Computed values

According to PBE0-D3(BJ)//ωB97X-D3(BJ), the gas-phase dissociative electron attachment e⁻ + AlMe2(NSi2H6) → AlMe2⁻ + NSi2H6 (remark: not checked against measurements) has a 0 K thermochemical limit for the reaction of 3.98 eV.

At the ωB97M-V/SMD//B3LYP-D4 with no outer waters level, the aqueous conversion of [Cu(C7H6N2)(OH)(H2O)4]⁺ (octahedral, doublet, ligand bound by 1 ring N, protonated at ring N) to [Cu(C7H6N2)(OH)(H2O)2]⁺ (square planar, doublet, ligand bound by 1 ring N, protonated at ring N) (balanced by liquid water; ligand, in any protonation state: benzimidazole) (remark: not checked against measurements) shows a change in standard Gibbs free energy at 25 °C of -0.1 kJ mol⁻¹.

At the HISS level, an N vacancy with added S near the interface of SiO2 on Si3N4 (1.1 Å into the a-SiO₂ from interface 1) (remark: one site in one model; shallow levels aren't counted) shows a stable charge state q at E_F = E_V (amorphous Si₃N₄) of 1 e and a thermodynamically stable charge state for E_F at the a-Si₃N₄ CBM of -1 e.

At the r2SCAN on r2SCAN+rVV10 geometries level, two Sc atoms substituting for Al, paired, at the 180° domain wall on (101̄0) in wurtzite AlN (zigzag IDB*, defect charge 0 e, positions (0.333, 0.667, 0) and (-0.667, -0.333, 0) in fractions of the non-polar parent unit cell, 1 defect/185 Å² of domain wall, wall constrained to stay flat while moving) (remark: not checked against measurements) shows an overall migration barrier of the domain wall past the defect in the easier direction of 6.085 eV, an E_a for domain-wall motion past the defect (overall, hard direction) of 6.085 eV and a barrier to domain-wall motion in the defect-free reference, same wall area of 6.017 eV.

According to r²SCAN, an O atom (bonded to 4 In; to 3 In without the defect; 3.19 Å from the defect) at interstitial H (charge -1; as a hydroxyl; nearest metals Ga at 2.4 Å, In at 2.5 Å, In at 2.7 Å, In at 2.9 Å and In at 3.1 Å) in amorphous InGaZnO4 (remark: not checked against measurements; a learned potential made the glass; metals trap two of the electrons, and in HSE06 such forms are almost never as stable as charge +1; includes a lasting rearrangement of the glass; without the cell's charged background, about 0.2 eV higher per unit of positive charge; with the core hole its sign may differ) has a ΔE_B(O 1s, initial state) with respect to the pristine-film O average of -0.18 eV and an O 1s BE shift (initial state only, same atom, defective minus pristine) of 0.03 eV.

According to ωB97M-V//ωB97X-D3(BJ), the gas-phase dissociation AsHEt⁺ → AsEt⁺ + H (remark: not checked against measurements) has an energy change on dissociation at 0 K of 3.38 eV.

At the r2SCAN ΔSCF level, an O atom (of a hydroxyl; neighbours In at 2.16 Å (which has 5 O), In at 2.43 Å (6 O), In at 2.44 Å (6 O); H at 0.978 Å; 0.98 Å from the defect) at interstitial H (charge -1; as a hydroxyl; nearest metals In at 2.7 Å, In at 2.7 Å, In at 2.8 Å, In at 3.0 Å and In at 3.1 Å) in a-In₂O₃ (remark: a learned potential made the glass; it may ionize in a larger cell; metals trap two of the electrons, and in HSE06 such forms are almost never as stable as charge +1; without the cell's charged background, about 0.2 eV higher per unit of positive charge) shows an E_B(O 1s) − ⟨E_B(O 1s, defect-free film)⟩ of 1.04 eV.

According to r2SCAN on r2SCAN+rVV10 geometries, a C atom (in C3H11HfO3Si; bonded to 3 H and Si; one of 3 alike) of the adsorbed product of the step Hf-O-H* + SiMe3(NMe2) → Hf-O-SiMe3* + HNMe2 (earlier: HfCl4 binds at O-H and loses Cl as HCl, then H2O replaces the grafted group's Cl with OH, releasing HCl (three times)) on α-cristobalite SiO₂(101) surface with 4.9 single silanol groups per nm² (adsorbed at an areal density of 0.61/nm²) (remark: the product may have lower forms) has a ground-state Bader charge of C of -0.72 e, a q_Bader(C) with the core hole (hole charge included) of -1.39 e, a gain in QTAIM electron population of the adsorbate due to the core hole (exaggerates the charge transfer) of 0.07 and a range (max − min) of C 1s shifts over like atoms in the initial-state approximation of 0.29 eV.

At the ωB97M-V//ωB97X-D3(BJ) level, the gas-phase dissociation MgCl(OSiMe3)⁻ → Mg(OSiMe3) + Cl⁻ (remark: not checked against measurements) shows an energy change on dissociation at 0 K of 2.04 eV.

According to transition-state theory on r2SCAN+rVV10, the reaction SiCl2(g) + Cl* → SiCl3* (insertion in a surface bond) at a surface Ge atom on chlorine-passivated germanium (110) surface (surface cell area 1.36 nm²) (remark: not checked against measurements; includes the strain of a crowded layer) has a log10 of the reaction rate per free site in s⁻¹ from the gas at 1 Torr and 300 °C of -0.1, a log10 of the reaction rate per free site in s⁻¹ from the gas at 1 Torr and 400 °C of 0.1, a log10 of the reaction rate per free site in s⁻¹ from the gas at 1 Torr and 500 °C of 0.3, a log10[k(300 °C)/s⁻¹], starting from the adsorbed state of 7.3, a log10[k(400 °C)/s⁻¹], starting from the adsorbed state of 8.0 and a log10[k(500 °C)/s⁻¹], starting from the adsorbed state of 8.4.

According to CCSD(T)//ωB97X-D3(BJ), the gas-phase dissociative ionization e⁻ + MeSO3H → CH3SO3 + H⁺ + 2 e⁻ (parent molecule: methanesulfonic acid) (remark: not checked against measurements) has a 0 K thermochemical limit for the reaction of 18.23 eV.

According to r²SCAN, LaPd₅ [#191] (DFT-r2SCAN optimised crystal structure) has a G/A (ballistic) across (0001) of 0.736 ×10¹⁵ S/m², a G/A (ballistic) across (101̄0) of 0.492 ×10¹⁵ S/m², a G/A (ballistic) across (112̄0) of 0.504 ×10¹⁵ S/m² and a G/A (ballistic) across (101̄1) of 0.700 ×10¹⁵ S/m².

At the ωB97M-V//r2SCAN+rVV10 level, the reaction SiH3(g) + H* → SiH4(g) (abstraction by a radical) at a surface C atom at a step's edge on stepped H-terminated 4H-SiC(0001) surface with bilayer-high steps (surface cell area 2.62 nm²) (remark: r2SCAN+rVV10 missed its lab check on barriers; a barrierless path may exist) shows a forward reaction barrier from the adsorbed state of 0.77 eV, a transition state energy with respect to the isolated reactants of 0.54 eV, a reverse barrier height with respect to the products in their adsorbed state of 0.33 eV and an overall activation energy, largest rise from any state to a later one, with desorption included of 0.77 eV.

According to r2SCAN+rVV10, a slab model of the tetragonal Hf₀.₅Zr₀.₅O₂ (100) surface (P42/nmc, free-standing, 8 cation layers) (Miller indices referred to a 3.6 × 3.6 × 5.2 Å cell, alternating Hf and Zr planes, 1×2 supercell, clean surfaces) (remark: not checked against measurements; the film left that phase as it relaxed, and what it became depends on the search) has a cation-plane spacing d(1–2), numbered from the outermost plane, mean of top and bottom of 1.166 Å, a cation-plane spacing d(2–3), numbered from the outermost plane, mean of top and bottom of 2.471 Å, a cation-plane spacing d(3–4), numbered from the outermost plane, mean of top and bottom of 1.320 Å and a cation-plane spacing d(4–5), numbered from the outermost plane, mean of top and bottom of 2.360 Å.

At the optB88-vdW//rev-vdW-DF2 level, hydrogen transfer from cyclo[C(CH₃)CH₂CH₂CH₂CH]* to the Sc/Si-terminated ScSi(010) surface (forming cyclo[C(CH₃)CH₂CH₂CHCH]* + H*, axes c < a < b) (remark: the same calculation in rev-vdW-DF2 missed its lab check; the program warned about an electronic state) shows a reaction barrier measured from the adsorbed reactant of 0.66 eV and an E_a,app (from the gas-phase reactant) of -0.30 eV.

At the transition-state theory on rev-vdW-DF2//r2SCAN+rVV10 level, the reaction O-H* + AlMe2(OiPr) → O-AlMe2* + iPrOH (AlMe2(OiPr) = isopropoxodimethylaluminium) at a full inhibitor layer of bis(dimethylamino)dimethylsilane (bound by SiMe2(NMe2)2 + H* → SiC4H12N* + C2H7N; 1.8 per nm²) on amorphous Al₂O₃ with 7.2×10¹⁴ OH/cm² (in-plane cell area 1.11 nm², pressure of the gas 10 Pa) (remark: not checked against measurements; one patch of a glass that a learned potential made; the slab has a lower form; with estimated vibrations) shows a decadic logarithm of the rate coefficient in s⁻¹ for reaction out of the adsorbed state at 250 °C of 1.1.

At the LC-ωPBE-D3(BJ)/SMD//B3LYP-D4 with no outer waters level, the aqueous conversion of [MoOCl2(OH)2(H2O)]⁻ (distorted octahedral, doublet) to [MoOCl2(OH)2]⁻ (trigonal bipyramidal, doublet) (liquid water as the balancing species) (remark: not checked against measurements) shows a change in standard Gibbs free energy at 25 °C of -7.7 kJ mol⁻¹.

According to rev-vdW-DF2, the reaction CH3CH(CH3)NC(CH3)O* → CH3CH(CH2)NC(CH3)O* + H* on Co(0001) (remark: this method missed its lab check) has a reaction barrier measured from the adsorbed reactant of 0.76 eV.

At the r²SCAN level, a Ga atom (neighbours O at 1.82, 1.84, 1.85 and 1.88 Å; nearest metal Ga at 3.05 Å; 4.55 Å from the defect) at an O vacancy (charge +1; the missing O was bonded to 2 Ga and 1 Zn; nearest metals Ga at 1.5 Å, Zn at 2.3 Å, Ga at 2.4 Å, Ga at 3.0 Å and Zn at 3.5 Å) in amorphous oxide of Ga and Zn in the atomic ratio 5:1 (remark: a learned potential made the glass; this form is never the stable one in HSE06) shows a s-projected atomic spin population (PAW sphere) of 0.003 electrons, an atomic p spin population (PAW sphere) of 0.004 electrons and an atomic d spin population ρ_d within the PAW radius of 0.001 electrons.

According to TASK, an O vacancy near the interface of amorphous ZrO2 on amorphous Al2O3 (0.1 Å into the amorphous Al2O3 from interface 1, at a site bonded to 1 Al + 2 Zr) (remark: one site in one model; one charge is only metastable; the glass itself may hold the carrier; the defect moves or rebonds away from this site; a nearby site is lower; a lower state of another sort isn't counted; the same calculation in HSE06 missed its lab check) has an E(+1/0) − E_V, with E_V of amorphous ZrO₂ of 5.38 eV.

According to rev-vdW-DF2//r2SCAN+rVV10, SiHCl₃ adsorbed on Si(111) with monolayer CH₃ termination of the top Si atoms (intact molecule, surface coverage 0.87 nm^-2) (remark: not checked against measurements) has an adsorption energy, negative when adsorption is favourable of -0.28 eV.

According to DD-PBE0 on HSE06 geometries, substitutional titanium on the silicon site in β-silicon nitride [#176] (charge -1, spin 1/2, about Cs symmetry, nucleus: Si with 4 N at 1.73 to 1.74 Å, 4.58 Å from the atom with the most spin) (remark: the isotropic part lacks core polarization) has an isotropic hyperfine constant a(²⁹Si) of -6.33 MHz and a silicon-29 dipolar hyperfine coupling constant (A∥ − A_iso)/2 of -0.49 MHz.

At the a collision-limit estimate on ωB97M-V//PBE0-D3(BJ) level, the gas-phase reaction W(OMe)5 → W(OMe)4 + OMe (remark: not checked against measurements) shows an upper limit of log10 k∞ (k∞ in s⁻¹) at 200 °C of -15.2, an upper limit of log10 k∞ (k∞ in s⁻¹) at 300 °C of -9.4 and an upper limit of log10 k∞ (k∞ in s⁻¹) at 400 °C of -5.3.

At the DD-r2SCAN level, F on O's site next to N on O's site in beta-Ga2O3 [C2/m] (in its lowest form at each charge) (remark: its two charges lie on unlike sites or axes; not checked against measurements) shows an E(+/0) - E_VBM of 2.69 eV, a dε(+1/0)/dP, referenced to the VBM of 5 meV/GPa and a pressure coefficient of E_C − ε(+1/0) of 40 meV/GPa.